According to transition-state theory with Eckart tunneling on ωB97M-V//ωB97X-D3(BJ), the vapor-phase ligand metathesis of B(CH3)3 with GeH4 giving BH(CH3)2 and GeH3CH3 (remark: not checked against measurements) has a log10 of the reaction efficiency k/k_coll at 100 °C in the high-pressure limit of -25.2, a log10 of the reaction efficiency k/k_coll at 200 °C in the high-pressure limit of -20.9, a log10 of the reaction efficiency k/k_coll at 300 °C in the high-pressure limit of -18.0 and a log10 of the reaction efficiency k/k_coll at 400 °C in the high-pressure limit of -16.0.
At the transition-state theory with Eckart tunneling on ωB97M-V//ωB97X-D3(BJ) level, the reaction of MoOCl3 with N2H4 to form MoO(NH2NH)Cl2 and HCl in the gas phase (remark: this method missed its lab check on rates; overstated, as the saddle lies below the reactants) shows a log10 of the reaction efficiency k/k_coll at 100 °C in the high-pressure limit of -2.7, a log10 of the reaction efficiency k/k_coll at 200 °C in the high-pressure limit of -3.5, a log10 of the reaction efficiency k/k_coll at 300 °C in the high-pressure limit of -3.9 and a log10 of the reaction efficiency k/k_coll at 400 °C in the high-pressure limit of -4.3.
According to transition-state theory with Eckart tunneling on ωB97M-V//ωB97X-D3(BJ), the protolytic ligand substitution of Co(CH2CHCH2)(CO)3(g) with HN(CH3)2(g) that produces Co(N(CH3)2)(CO)3(g) and releases CH3CHCH2(g) (remark: this method missed its lab check on rates; needs a change of spin, so may be far slower) has a log_10 P_rxn per collision (triplet PES, T = 100 °C, high-pressure limit) of -20.4, a log_10 P_rxn per collision (triplet PES, T = 200 °C, high-pressure limit) of -17.0, a log_10 P_rxn per collision (triplet PES, T = 300 °C, high-pressure limit) of -14.7 and a log_10 P_rxn per collision (triplet PES, T = 400 °C, high-pressure limit) of -13.0.
According to transition-state theory with Eckart tunneling on ωB97M-V//ωB97X-D3(BJ), the reaction of TiBr4 with CH3SH to form Ti(CH3S)Br3 and HBr in the gas phase (remark: this method missed its lab check on rates) has a log10 of the reaction efficiency k/k_coll at 100 °C in the high-pressure limit of -15.8, a log10 of the reaction efficiency k/k_coll at 200 °C in the high-pressure limit of -13.4, a log10 of the reaction efficiency k/k_coll at 300 °C in the high-pressure limit of -11.8 and a log10 of the reaction efficiency k/k_coll at 400 °C in the high-pressure limit of -10.7.
According to transition-state theory with Eckart tunneling on ωB97M-V//ωB97X-D3(BJ), the gas-phase protolysis Rh(EtCp)(cod) + HI → Rh(cod)I + EtCpH (EtCpH: 1-ethylcyclopentadiene, cod: 1,5-cyclooctadiene) (remark: this method missed its lab check on rates) has a log10 of the reaction efficiency k/k_coll at 100 °C in the high-pressure limit of -10.9, a log10 of the reaction efficiency k/k_coll at 200 °C in the high-pressure limit of -9.5, a log10 of the reaction efficiency k/k_coll at 300 °C in the high-pressure limit of -8.6 and a log10 of the reaction efficiency k/k_coll at 400 °C in the high-pressure limit of -8.0.
According to transition-state theory with Eckart tunneling on ωB97M-V//ωB97X-D3(BJ), the gas-phase addition W((CH3)3CN)2(N(CH3)2)2 + N2H4 → W((CH3)3CNH)((CH3)3CN)(N(CH3)2)2(NH2NH) (remark: not checked against measurements; may be far slower at low pressure) has a log10 of the reaction efficiency k/k_coll at 100 °C in the high-pressure limit of -17.3, a log10 of the reaction efficiency k/k_coll at 200 °C in the high-pressure limit of -15.2, a log10 of the reaction efficiency k/k_coll at 300 °C in the high-pressure limit of -13.7 and a log10 of the reaction efficiency k/k_coll at 400 °C in the high-pressure limit of -12.6.
At the transition-state theory with Eckart tunneling on ωB97M-V//ωB97X-D3(BJ) (ωB97X-V for some structures) level, the gas-phase silylation reaction MoI4 + SiH2Cl2 → Mo(SiHCl2)I3 + HI (remark: not checked against measurements) shows a log10 of the reaction efficiency k/k_coll at 100 °C in the high-pressure limit of -21.6, a log10 of the reaction efficiency k/k_coll at 200 °C in the high-pressure limit of -18.1, a log10 of the reaction efficiency k/k_coll at 300 °C in the high-pressure limit of -15.8 and a log10 of the reaction efficiency k/k_coll at 400 °C in the high-pressure limit of -14.1.
According to transition-state theory with Eckart tunneling on ωB97M-V//ωB97X-D3(BJ), the gas-phase abstraction MoH2(EtCp)2 + CH3 → MoH2(cyclo[C(CH2CH2)CHCHCHCH])(EtCp) + CH4 (remark: not checked against measurements) has a log10 of the reaction efficiency k/k_coll at 100 °C in the high-pressure limit of -11.3, a log10 of the reaction efficiency k/k_coll at 200 °C in the high-pressure limit of -10.1, a log10 of the reaction efficiency k/k_coll at 300 °C in the high-pressure limit of -9.1 and a log10 of the reaction efficiency k/k_coll at 400 °C in the high-pressure limit of -8.4.
At the transition-state theory with Eckart tunneling on ωB97M-V//ωB97X-D3(BJ) level, the gas-phase oxidative addition Rh(Me-amd)(CO) + CH3CH2I → Rh(Me-amd)(C2H5)I(CO) (Me-amd: N,N'-dimethylacetamidinate) (remark: this method missed its lab check on rates; overstated, as the saddle lies below the reactants; may be far slower at low pressure; backside and radical paths weren't searched) shows a log10 of the reaction efficiency k/k_coll at 100 °C in the high-pressure limit of -2.1, a log10 of the reaction efficiency k/k_coll at 200 °C in the high-pressure limit of -3.1, a log10 of the reaction efficiency k/k_coll at 300 °C in the high-pressure limit of -3.7 and a log10 of the reaction efficiency k/k_coll at 400 °C in the high-pressure limit of -4.1.
According to transition-state theory with Eckart tunneling on ωB97M-V//ωB97X-D3(BJ), the gas-phase ligand exchange Cu(dmap)2 + SiH2I2 → Cu(dmap)I + SiH2IOCH(CH2N(CH3)2)(CH3) (dmap: 1-dimethylamino-2-propoxide) (remark: not checked against measurements; part of the path wasn't followed, so the barrier may be higher; overstated, as the saddle lies below the reactants) has a log10 of the reaction efficiency k/k_coll at 100 °C in the high-pressure limit of -0.1, a log10 of the reaction efficiency k/k_coll at 200 °C in the high-pressure limit of -0.9, a log10 of the reaction efficiency k/k_coll at 300 °C in the high-pressure limit of -2.0 and a log10 of the reaction efficiency k/k_coll at 400 °C in the high-pressure limit of -2.7.
At the transition-state theory with Eckart tunneling on ωB97M-V//ωB97X-D3(BJ) level, the gas-phase reaction Hf(MeCp)2(CH3)2 + SiF(OH)(OSiH3)2 → Hf(OSiF(OSiH3)2)(MeCp)(CH3)2 + MeCpH (second reactant: a molecular model of a silanol beside a fluoride; surface modeled: silica; MeCpH: 1-methylcyclopentadiene) (remark: not checked against measurements; part of the path wasn't followed, so the barrier may be higher) shows a log10 of the reaction efficiency k/k_coll at 100 °C in the high-pressure limit of -14.9, a log10 of the reaction efficiency k/k_coll at 200 °C in the high-pressure limit of -13.6, a log10 of the reaction efficiency k/k_coll at 300 °C in the high-pressure limit of -12.7 and a log10 of the reaction efficiency k/k_coll at 400 °C in the high-pressure limit of -12.0.
According to transition-state theory with Eckart tunneling on ωB97M-V//ωB97X-D3(BJ), the protolytic ligand substitution of VCl4(g) with CH3CH(CH3)OH(g) that produces V(CH3CH(CH3)O)Cl3(g) and releases HCl(g) (remark: this method missed its lab check on rates) has a log10 of the reaction efficiency k/k_coll at 100 °C in the high-pressure limit of -6.5, a log10 of the reaction efficiency k/k_coll at 200 °C in the high-pressure limit of -6.3, a log10 of the reaction efficiency k/k_coll at 300 °C in the high-pressure limit of -6.2 and a log10 of the reaction efficiency k/k_coll at 400 °C in the high-pressure limit of -6.0.
At the transition-state theory with Eckart tunneling on ωB97M-V//ωB97X-D3(BJ) level, the gas-phase ligand exchange Ir(Me-amd)(CO)2 + Al(CH3)3 → Ir(CH3)(CO)2 + Al(Me-amd)(CH3)2 (Me-amd: N,N'-dimethylacetamidinate) (remark: not checked against measurements; one step's saddle wasn't found in DFT; overstated, as the saddle lies below the reactants; the pair may be trapped as a complex) shows a log10 of the reaction efficiency k/k_coll at 100 °C in the high-pressure limit of -3.7, a log10 of the reaction efficiency k/k_coll at 200 °C in the high-pressure limit of -3.8, a log10 of the reaction efficiency k/k_coll at 300 °C in the high-pressure limit of -4.3 and a log10 of the reaction efficiency k/k_coll at 400 °C in the high-pressure limit of -4.5.
At the transition-state theory with Eckart tunneling on ωB97M-V//ωB97X-D3(BJ) level, the gas-phase protolysis Ta(NH2)2Cl3 + NH3 → Ta(NH2)3Cl2 + HCl (remark: this method missed its lab check on rates) shows a log10 of the reaction efficiency k/k_coll at 100 °C in the high-pressure limit of -10.2, a log10 of the reaction efficiency k/k_coll at 200 °C in the high-pressure limit of -9.0, a log10 of the reaction efficiency k/k_coll at 300 °C in the high-pressure limit of -8.2 and a log10 of the reaction efficiency k/k_coll at 400 °C in the high-pressure limit of -7.7.
According to transition-state theory with Eckart tunneling on ωB97M-V//ωB97X-D3(BJ), the gas-phase ligand exchange Sc(Me-amd)3 + BH3 → ScH(Me-amd)2 + BH2N(C(CH3)(NCH3))(CH3) (Me-amd: N,N'-dimethylacetamidinate) (remark: not checked against measurements; a lower saddle may exist; overstated, as the saddle lies below the reactants; the pair may be trapped as a complex) has a log10 of the reaction efficiency k/k_coll at 100 °C in the high-pressure limit of -5.1, a log10 of the reaction efficiency k/k_coll at 200 °C in the high-pressure limit of -4.8, a log10 of the reaction efficiency k/k_coll at 300 °C in the high-pressure limit of -4.8 and a log10 of the reaction efficiency k/k_coll at 400 °C in the high-pressure limit of -4.7.
According to transition-state theory with Eckart tunneling on ωB97M-V//ωB97X-D3(BJ), the gas-phase abstraction Ir(Me-amd)(CO)2 + H → Ir(CH3NC(CH2)NCH3)(CO)2 + H2 (Me-amd: N,N'-dimethylacetamidinate) (remark: not checked against measurements; the pair may be trapped as a complex) has a log10 of the reaction efficiency k/k_coll at 100 °C in the high-pressure limit of -6.9, a log10 of the reaction efficiency k/k_coll at 200 °C in the high-pressure limit of -6.1, a log10 of the reaction efficiency k/k_coll at 300 °C in the high-pressure limit of -5.5 and a log10 of the reaction efficiency k/k_coll at 400 °C in the high-pressure limit of -5.0.
According to transition-state theory with Eckart tunneling on ωB97M-V//ωB97X-D3(BJ), the gas-phase oxidative addition of SiH2Cl2 to Ir(Me-amd)(CO)2 to give IrH(Me-amd)(SiHCl2)(CO)2 (Me-amd: N,N'-dimethylacetamidinate) (remark: this method missed its lab check on rates; may be far slower at low pressure) has a log10 of the reaction efficiency k/k_coll at 100 °C in the high-pressure limit of -9.9, a log10 of the reaction efficiency k/k_coll at 200 °C in the high-pressure limit of -9.1, a log10 of the reaction efficiency k/k_coll at 300 °C in the high-pressure limit of -8.6 and a log10 of the reaction efficiency k/k_coll at 400 °C in the high-pressure limit of -8.2.
At the transition-state theory with Eckart tunneling on ωB97M-V//ωB97X-D3(BJ) level, the gas-phase abstraction pathway from Ta(CH3O)5 + CH3 to Ta(CH3O)4(HCHO) + CH4 (remark: not checked against measurements) shows a log10 of the reaction efficiency k/k_coll at 100 °C in the high-pressure limit of -9.4, a log10 of the reaction efficiency k/k_coll at 200 °C in the high-pressure limit of -8.6, a log10 of the reaction efficiency k/k_coll at 300 °C in the high-pressure limit of -7.9 and a log10 of the reaction efficiency k/k_coll at 400 °C in the high-pressure limit of -7.4.
According to transition-state theory with Eckart tunneling on ωB97M-V//ωB97X-D3(BJ), the gas-phase insertion Ru(CH3)Cp(CO)2 + SiF2 → Ru(SiF2CH3)Cp(CO)2 (remark: this method missed its lab check on rates; one step's saddle wasn't found in DFT; may be far slower at low pressure) has a log10 of the reaction efficiency k/k_coll at 100 °C in the high-pressure limit of -17.6, a log10 of the reaction efficiency k/k_coll at 200 °C in the high-pressure limit of -15.0, a log10 of the reaction efficiency k/k_coll at 300 °C in the high-pressure limit of -13.3 and a log10 of the reaction efficiency k/k_coll at 400 °C in the high-pressure limit of -12.1.
According to transition-state theory with Eckart tunneling on ωB97M-V//ωB97X-D3(BJ), the reaction of PtHCl(CO)2 with H2 to form PtH2(CO)2 and HCl in the gas phase (remark: this method missed its lab check on rates) has a log10 of the reaction efficiency k/k_coll at 100 °C in the high-pressure limit of -21.3, a log10 of the reaction efficiency k/k_coll at 200 °C in the high-pressure limit of -17.5, a log10 of the reaction efficiency k/k_coll at 300 °C in the high-pressure limit of -15.0 and a log10 of the reaction efficiency k/k_coll at 400 °C in the high-pressure limit of -13.3.
At the transition-state theory with Eckart tunneling on ωB97M-V//ωB97X-D3(BJ) level, the gas-phase addition W((CH3)3CN)2(N(CH3)2)2 + SiH2Cl2 → W(SiH2ClNC(CH3)3)((CH3)3CN)(N(CH3)2)2Cl (remark: not checked against measurements; may be far slower at low pressure) shows a log10 of the reaction efficiency k/k_coll at 100 °C in the high-pressure limit of -11.5, a log10 of the reaction efficiency k/k_coll at 200 °C in the high-pressure limit of -10.6, a log10 of the reaction efficiency k/k_coll at 300 °C in the high-pressure limit of -10.0 and a log10 of the reaction efficiency k/k_coll at 400 °C in the high-pressure limit of -9.6.
At the transition-state theory with Eckart tunneling on ωB97M-V//ωB97X-D3(BJ) level, the gas-phase protolysis SiCl(CH3)3 + PH3 → CH3Si(CH3)2PH2 + HCl (remark: this method missed its lab check on rates) shows a log10 of the reaction efficiency k/k_coll at 100 °C in the high-pressure limit of -26.6, a log10 of the reaction efficiency k/k_coll at 200 °C in the high-pressure limit of -21.8, a log10 of the reaction efficiency k/k_coll at 300 °C in the high-pressure limit of -18.6 and a log10 of the reaction efficiency k/k_coll at 400 °C in the high-pressure limit of -16.4.
At the transition-state theory with Eckart tunneling on ωB97M-V//ωB97X-D3(BJ) level, the gas-phase protolysis Ti(NH2)2CpCl + NH3 → Ti(NH2)3Cp + HCl (remark: this method missed its lab check on rates; a lower saddle may exist) shows a log10 of the reaction efficiency k/k_coll at 100 °C in the high-pressure limit of -16.7, a log10 of the reaction efficiency k/k_coll at 200 °C in the high-pressure limit of -13.9, a log10 of the reaction efficiency k/k_coll at 300 °C in the high-pressure limit of -12.0 and a log10 of the reaction efficiency k/k_coll at 400 °C in the high-pressure limit of -10.7.
At the transition-state theory with Eckart tunneling on ωB97M-V//ωB97X-D3(BJ) level, the gas-phase exchange reaction Hf(N(CH3)2)4 + BCl3 → Hf(N(CH3)2)3Cl + BCl2N(CH3)2 (remark: not checked against measurements; in ωB97M-V at 300 °C it's limited by collisions, so only an upper bound; overstated, as the saddle lies below the reactants) shows a log10 of the reaction efficiency k/k_coll at 100 °C in the high-pressure limit of 0.0, a log10 of the reaction efficiency k/k_coll at 200 °C in the high-pressure limit of 0.0, a log10 of the reaction efficiency k/k_coll at 300 °C in the high-pressure limit of 0.0 and a log10 of the reaction efficiency k/k_coll at 400 °C in the high-pressure limit of 0.0.